Simulation summary

At the r2SCAN+U level, trigonal NiMnSbO6 [P-31c] shows a field gradient Vzz (Ni) of 0.26 ×10²¹ V/m², a field gradient's asymmetry (Ni) of 0.00, a quadrupole coupling size (Ni) of 1.01 MHz, a highest NQR line (Ni) of 0.504 MHz, a field gradient Vzz (Mn) of 0.99 ×10²¹ V/m² and a field gradient's asymmetry (Mn) of 0.00.